Computed values

wurtzite AlN (#186), (C$_{\mathrm{N}}$ + Zn$_{\mathrm{Al}}$) complex, in the q = 0 charge state
functional: r²SCAN
remark: the ground state's spin is unsure
Bader charge of Al (one atom 4.0 Å from the defect's centre): 2.41 e